Calculated properties

Within TM, CsLiCdSe2 (space group I-4m2) (on the lattice of CsLiCdS2) is found to have a calculated smallest direct gap of 2.207 eV.
HfTi5C3N3 (space group P4mm) was studied in MS-B86bl, where its formation energy equals -1.28 eV/atom.
Within PET-OMat-S (machine-learned potential), TaPd2 (space group Immm) (+3.6% biaxial strain in the (001) plane, other dimensions held) is found to have an energy relative to the unstrained cell of 52.89 meV/atom and a mean in-plane stress, positive in tension of 13.49 GPa.
Ba3PbTa2O9 (space group P-3m1) was studied in PBEsol, where its bulk modulus equals 103 GPa.